Computed values

NbRu4Ge3 in I4/mmm, #139; DFT (PBEsol); density of states within about 0.2 eV of the Fermi energy 0.859 states/eV per atom